SiC in P6_3mc, Ge_C at a triple Shockley stacking fault (3SSF) of type (5,3) on (0001), 4H phase, Zhdanov symbol read toward the Si-terminated face, defect charge 0, with respect to its quasi-cubic bulk site | r²SCAN (VASP) (remark: not checked against measurements) | E_seg (cubic stacking, 0.9 Å from the fault midplane toward the cation face): 0.007 eV | site energy E_site in cubic (ABC) stacking at a distance of 1.6 Å from the central plane of the fault in the anion-face direction: 0.030 eV | E_seg (hexagonal stacking, 3.5 Å from the fault midplane toward the cation face): 0.001 eV | site energy E_site in cubic (ABC) stacking at a distance of 4.1 Å from the central plane of the fault in the anion-face direction: 0.027 eV | site energy at 14.2 Å from the fault center toward the anion face (hexagonal stacking): 0.011 eV
bimolecular oxidative-addition reaction between CuCl(g) and SiH4(g) producing CuH(SiH3)Cl(g) | ωB97X-D3(BJ) | Hirshfeld charge q_Cu in reactant 1: 0.42 e | length of the reacting Si–H bond in the second reactant: 1.48 Å | Si–H Mayer bond order in the second reactant (reacting bond): 0.96 | Hirshfeld partial charge on the Si atom of the second reactant: 0.29 e
gas-phase dissociative electron attachment e⁻ + ZrCp2Cl → ZrCpCl + Cp⁻ | B2GP-PLYP-D3(BJ)//ωB97X-D3(BJ) (remark: not checked against measurements) | thermochemical threshold Eth(0 K): 2.85 eV
gaseous AlH2(vinyl) | PBE0-D3(BJ) | permanent electric dipole moment: 0.86 D | HOMO energy, E_HOMO: -8.10 eV | theoretical HOMO–LUMO gap: 6.42 eV | ZPVE: 143.9 kJ mol⁻¹ | S° at T = 298 K: 288 J/(mol K) | calculated harmonic wavenumber of the strongest IR absorption band: 1914 cm⁻¹